First-principles data

crystal & symmetry & system & method & remark & result & experiment \\
\hline
TaNbN2 & P-6m2 & at 6 GPa & GGA-PBEsol & - & D(EF) 0.182 states/eV per atom; ⟨vF⟩ 4.786 10⁵ m/s & - \\
Sr2HfNbO6 & P4/mmm & - & GGA-PBE & - & ρ 6.534 g/cm^3; nearest-neighbor distance averaged over all atoms 2.209 Å; lattice parameter a 5.800 Å; length of lattice vector c 4.099 Å; Nb-site bond length averaged over the 6 nearest neighbours 2.035 Å & - \\
trigonal InGaAs2 (indium gallium arsenide) & P3m1 & -1.6% biaxial strain in the (0001) plane & r²SCAN+SOC & doubtful: the gap is so narrow that the bands may be crossed or inverted & calculated Eg (direct) 0.098 eV & unstrained Ga0.5In0.5As (alloy, F-43m): band gap = 0.75 eV \\
monoclinic Al2TaNbO8 (aluminum tantalum niobium oxide) & C2/m & on the lattice of V2TaNbO8 & MS2 & - & calculated electronic band gap 1.77 eV & - \\
VFe6Co5 & Cmmm & - & WC & doubtful: it includes the strain energy of another functional's geometry & E_f -0.04 eV atom⁻¹ & - \\
trigonal Te & P3121 & +2% biaxial strain in the (0001) plane & r²SCAN+D4 & - & elastic strain energy 1.603 meV/atom; average in-plane normal stress (+ tensile, − compressive) 0.382 GPa & - \\
indium(III) selenide (In2Se3) & - & 2D slab & HSE06@PBE & - & calculated electronic band gap 1.04 eV & - \\
HfZrO4 & P-4m2 & - & GGA-PBEsol & - & mean atomic volume 10.9 Å³/atom & - \\
hexagonal Cu2Cr3NbO8 (copper chromium niobium oxide) & P6_3mc & - & PBE+U & - & lattice parameter a 6.048 Å; length of lattice vector c 9.813 Å & - \\
tetragonal Ba2PbHfO6 (barium lead hafnium oxide) & P4/mmm & - & GGA-PBE & doubtful & hole eff. mass (directional harmonic avg.) 1.198 mₑ & - \\
tetragonal SnPbGe2 (tin lead germanide) & P-4m2 & - & GGA-PBEsol & - & E_f 0.16 eV atom⁻¹ & - \\
HfSnS2Se2 & - & 2D slab & GGA-PBE & - & electron work function 5.87 eV & - \\
rock-salt SnAs & Fm-3m & - & PET-OMat-S (machine-learned potential) & - & arithmetic mean of the Voigt and Reuss shear moduli 38.60 GPa; Hill-averaged Young's modulus 96.83 GPa; C11 163.0 GPa; C12 17.08 GPa; C44 24.47 GPa & - \\
monoclinic TiPt2NiSi4 (titanium platinum nickel silicide) & Pm & - & MACE-MPA-0 (machine-learned potential) & - & arithmetic mean of the Voigt and Reuss shear moduli 56.86 GPa; Hill-averaged Young's modulus 152.1 GPa; νH 0.337; longitudinal acoustic velocity (polycrystalline average) 5.167 km s⁻¹; vt (polycrystal) 2.561 km s⁻¹; Debye temperature from elastic constants 350.3 K & - \\
thortveitite-type indium disilicate & - & - & HSE06@PBE & - & calculated electronic band gap 4.70 eV & - \\
YPb3 & Pm-3m & on the lattice of CaPb3 & GGA-PBEsol & - & direction-averaged ρλ 10.27 10⁻¹⁶ Ω m² & - \\
orthorhombic Zr2NbN3 (zirconium niobium nitride) & Immm & +1.2% biaxial strain in the (001) plane & GGA-PBE & - & maximum first-shell Nb–neighbour separation r_max 2.292 Å; out-of-plane strain ε⊥ for the (001) orientation -0.957 % & - \\
orthorhombic Te2SO9 & Cmmm & - & SCAN & doubtful & electronic density of states near the Fermi level (within about 0.4 eV) 0.236 states/eV per atom & - \\
WSnS2Se2 & P3m1 & - & rev-vdW-DF2 & - & mean atomic volume 22.0 Å³/atom & - \\
triclinic RbAgIn2Br8 (rubidium silver indium bromide) & P-1 & at 2 GPa & GLLB-SC & - & electron effective mass m* 0.41 mₑ & - \\
orthorhombic ZrNbP (zirconium niobium phosphide) & Pnma & - & GGA-PBE & - & electronic density of states near the Fermi level (within about 0.4 eV) 0.428 states/eV per atom & - \\
cubic TiCo2 intermetallic & Fd-3m & on the lattice of ZrCo2 & r²SCAN & doubtful & electronic density of states near the Fermi level (within about 0.2 eV) 0.890 states/eV per atom; spin polarisation near the Fermi level -34.18 %; largest atomic spin magnetic moment 1.661 Bohr magnetons & - \\
cadmium chloride (CdCl2) & - & 2D slab, +2% biaxial strain in its plane & vdW-DF2 & - & VBM depth below vacuum 8.47 eV & - \\
HfZrN2 & P-6m2 & +2.25% biaxial strain in the (10-10) plane, other dimensions held & GGA-PBEsol & - & nearest-neighbor distance averaged over all atoms 2.268 Å; smallest first-neighbour distance of hafnium 2.260 Å; maximum first-shell Hf–neighbour separation r_max 2.294 Å & - \\